Crystal & Theory & Relative coherence contribution to the lattice thermal conductivity at room temperature (r2SCAN+U) [%] & Average frequency-normalised phonon broadening at room temperature at the r2SCAN+U level [%] \\
\hline
popovite (Cu$_{5}$O$_{2}$(AsO$_{4}$)$_{2}$) & Boltzmann equation in r2SCAN+U & 18 & 4.0 \\